DFT results

| Crystal | Symmetry | Case | Method | V/N [Å³ per atom] |
|---|---|---|---|---|
| AlSr₂Zn₃ | P6̄m2, #187 | - | r2SCAN+SOC | 25 |
| Al₃InP₄ | P4̄m2, #115 | at 2 GPa | r2SCAN | 21 |
| Cd₃HgTe₄ | Pmm2, #25 | - | r2SCAN | 35 |
| CuNa₂S₄Sb | I4̄2m, #121 | - | PBEsol | 24 |
| B₂NP | P4̄m2, #115 | +3% biaxial strain in the (110) plane | GFN1-xTB (tight binding) | 9 |
| aluminium monoxycarbide | P4̄m2, #115 | - | MACE-MPA-0 (machine-learned potential) | 11 |
| FH₂K₃ | Immm, #71 | at 1.5 GPa | HSE06 | 20 |
| NbW | Cmmm, #65 | - | LDA | 16 |